Simulation summary

When a (110) slab of tin selenide Sn3Se4 [C2/m] (3.8 Å film) is calculated with SevenNet-0 (machine-learned potential), the surface energy is 0.20 J/m².
When a (100) slab of scandium gallium oxide Sc4Ga2O [I4/mmm] (10.4 Å film) is calculated with SevenNet-l3i5 (machine-learned potential), the surface energy is 1.01 J/m².
When the (10-10) surface of Sc2ZnAl3 [P63/mmc] (4.6 Å film) is calculated with r²SCAN, the surface energy is 1.40 J/m².
We ran SG4 on a (110) slab of Y3Pt2Ni intermetallic [P4/mmm] (12.1 Å film) (remark: doubtful: it includes the strain energy of another functional's geometry) and found that its surface energy is 1.20 J/m².
We ran mBEEF on the (0001) surface of MgCu2Zn4 [R-3m] (6.2 Å film) (remark: doubtful: it includes the strain energy of another functional's geometry) and found that its surface energy is 1.01 J/m².
When the (100) surface of YbRu2Si2 [I4/mmm] (4.1 Å film) is calculated with PET-OMat-S (machine-learned potential), the surface energy is 2.15 J/m².
We ran r2SCAN+SOC on a (100) slab of molybdenum antimonide Mo2Sb3 [C2/m] (11.8 Å film) (remark: doubtful: it includes the strain energy of another functional's geometry) and found that its surface energy is 0.61 J/m².
We ran AM05 on the (010) surface of Ca6O5F [C2/m] (5.1 Å film) (remark: doubtful: it includes the strain energy of another functional's geometry) and found that its surface energy is 1.71 J/m².
When a (11-20) slab of Ir3Pt intermetallic [R-3m] (4.1 Å film) is calculated with r²SCAN, the surface energy is 2.84 J/m².
We ran EAM (force field) on a (101) slab of Co2PdNi2 intermetallic [I4/mmm] (10.0 Å film) and found that its surface energy is 1.97 J/m².
When a (001) slab of zirconium molybdenum germanide ZrMoGe [Pnma] (12.4 Å film) is calculated with GGA-PBEsol, the surface energy is 2.37 J/m².
When a (100) slab of scandium bismuth selenide Sc6BiSe3 [P2_1/m] (10.0 Å film) is calculated with optB88-vdW (remark: doubtful: it includes the strain energy of another functional's geometry), the surface energy is 0.94 J/m².